DFT results

VOI (Pmmn) by r²SCAN+rVV10 → ρ 5.23 g/cm³, E_hull (compound itself excluded from the hull) 90 meV per atom, cohesive energy per atom 4.80 eV atom⁻¹
Sc3O4 (P-3) by DFT (r2SCAN) → ρ 3.83 g/cm³, E_hull (compound itself excluded from the hull) 72 meV per atom, cohesive energy per atom 6.95 eV atom⁻¹, D(E_F) 0.06 per eV per atom
MoF3 (R-3c) by r²SCAN+U+rVV10 → ρ 4.69 g/cm³, E_hull (compound itself excluded from the hull) -287 meV per atom; vs expt.: density = 4.64 g/cm³ (VF3 type, rhombohedral, powder, directly observed density, not X-ray)
AgBiRuO4 (P2_1) by r²SCAN+rVV10 → ρ 8.70 g/cm³, E_hull (compound itself excluded from the hull) 57 meV per atom, cohesive energy per atom 4.43 eV atom⁻¹, D(E_F) 0.15 per eV per atom
Fe4F13 (R3) by r²SCAN+U → ρ 3.44 g/cm³, E_hull (compound itself excluded from the hull) 44 meV per atom
SrCuO (P4/nmm) by DFT (r2SCAN) → ρ 5.96 g/cm³, E_hull (compound itself excluded from the hull) 59 meV per atom, cohesive energy per atom 4.77 eV atom⁻¹, D(E_F) 0.12 per eV per atom
BiRuO5 (P1) by r²SCAN+rVV10 → ρ 7.45 g/cm³, E_hull (compound itself excluded from the hull) 171 meV per atom, cohesive energy per atom 4.26 eV atom⁻¹
Li2VF6 (P4_2/mnm) by r²SCAN+U → ρ 3.19 g/cm³, E_hull (compound itself excluded from the hull) -37 meV per atom
KInSe2 (R-3m) by DFT (r2SCAN) → ρ 4.73 g/cm³, E_hull (compound itself excluded from the hull) 56 meV per atom, cohesive energy per atom 3.13 eV atom⁻¹
BiMg2Fe3O9 (P6_322) by r²SCAN+U → ρ 5.55 g/cm³, E_hull (compound itself excluded from the hull) 31 meV per atom
AgCuF3 (Pnma) by r²SCAN+rVV10 → ρ 6.22 g/cm³, cohesive energy per atom 3.59 eV atom⁻¹
BaSnNbN3 (Cc) by DFT (r2SCAN) → ρ 4.83 g/cm³, E_hull (compound itself excluded from the hull) 120 meV per atom, cohesive energy per atom 5.12 eV atom⁻¹
Mn2VTe5 (Pbca) by r²SCAN+rVV10 → ρ 6.08 g/cm³, E_hull (compound itself excluded from the hull) 39 meV per atom, cohesive energy per atom 3.51 eV atom⁻¹
K12Ga5Ge7H41 (Pm) by DFT (r2SCAN) → ρ 2.20 g/cm³, E_hull (compound itself excluded from the hull) 1 meV per atom, cohesive energy per atom 2.48 eV atom⁻¹
YScO2(O2) (C2/m), spin polarisation off by DFT (r2SCAN) → ρ 4.67 g/cm³, cohesive energy per atom 6.41 eV atom⁻¹
Mn2GeSe4 olivine by r²SCAN+rVV10 → ρ 5.13 g/cm³, cohesive energy per atom 3.77 eV atom⁻¹; vs expt.: Mn2GeSe4 (orthorhombic): density = 5.062 g/cm³ (X-ray density from lattice parameters)
FeAuSi2 (P4/mmm) by DFT (r2SCAN) → ρ 9.37 g/cm³, E_hull (compound itself excluded from the hull) 76 meV per atom, cohesive energy per atom 4.49 eV atom⁻¹, D(E_F) 0.25 per eV per atom
Sr4CaSi2 (P63/mmc) by DFT (r2SCAN) → ρ 2.72 g/cm³, E_hull (compound itself excluded from the hull) 137 meV per atom, cohesive energy per atom 2.95 eV atom⁻¹, D(E_F) 0.59 per eV per atom
Cs2Cm2O5 (P2/m) by DFT (r2SCAN) → ρ 8.14 g/cm³, E_hull (compound itself excluded from the hull) 32 meV per atom, cohesive energy per atom 5.00 eV atom⁻¹, D(E_F) 0.44 per eV per atom
CdC2Br2 (R-3m) by r²SCAN+D4 → ρ 4.39 g/cm³, E_hull (compound itself excluded from the hull) 27 meV per atom, D(E_F) 0.01 per eV per atom
Cr4CH3 (Pm-3m) by OFR2 → ρ 6.30 g/cm³, D(E_F) 0.38 per eV per atom
FeGa2Al (Cmmm) by DFT (r2SCAN) → ρ 5.98 g/cm³, E_hull (compound itself excluded from the hull) 0 meV per atom, cohesive energy per atom 3.63 eV atom⁻¹
Ga2WN4 (P3m1) by DFT (r2SCAN) → ρ 8.56 g/cm³, E_hull (compound itself excluded from the hull) 175 meV per atom, cohesive energy per atom 5.09 eV atom⁻¹
FeMoCl6 (P-31m) by r²SCAN+U+rVV10 → ρ 3.05 g/cm³, E_hull (compound itself excluded from the hull) 50 meV per atom
AgO (silver(I,III) oxide) (P4_2/mmc) by r²SCAN+rVV10 → ρ 7.19 g/cm³, cohesive energy per atom 3.18 eV atom⁻¹, D(E_F) 0.425 per eV per atom; vs expt.: AgO (P21/c): density = 7.44 g/cm³ (293 K)
YPdF7 (P2_1) by DFT (r2SCAN) → ρ 4.39 g/cm³, E_hull (compound itself excluded from the hull) 12 meV per atom, cohesive energy per atom 4.35 eV atom⁻¹
CsCr3O8 (P-3) by r²SCAN+U → ρ 3.53 g/cm³, E_hull (compound itself excluded from the hull) -26 meV per atom
Ru34AlO2 (R-3m) by DFT (r2SCAN) → ρ 11.96 g/cm³, E_hull (compound itself excluded from the hull) 21 meV per atom, cohesive energy per atom 6.26 eV atom⁻¹, D(E_F) 0.71 per eV per atom
tetragonal WO3 (P4/ncc) by r²SCAN+rVV10 → ρ 7.25 g/cm³, E_hull (compound itself excluded from the hull) 8 meV per atom, cohesive energy per atom 6.54 eV atom⁻¹; vs expt.: WO3 (P21/c): cohesive energy = 2439.8 kJ/mol (standard enthalpy of atomisation at 298 K); WO3 (α): density = 7.29 g/cm³ (theoretical (fully dense) density)
OsSe6 (P2_1/c) by r²SCAN+rVV10 → ρ 6.48 g/cm³, E_hull (compound itself excluded from the hull) 145 meV per atom, cohesive energy per atom 3.52 eV atom⁻¹, D(E_F) 0.04 per eV per atom
TiVB4 (P6/mmm) by DFT (r2SCAN) → ρ 4.84 g/cm³, E_hull (compound itself excluded from the hull) 4 meV per atom, cohesive energy per atom 6.63 eV atom⁻¹, D(E_F) 0.31 per eV per atom
BaTaAg (Cmmm) by DFT (r2SCAN) → ρ 7.61 g/cm³, E_hull (compound itself excluded from the hull) 80 meV per atom, cohesive energy per atom 4.39 eV atom⁻¹, D(E_F) 0.87 per eV per atom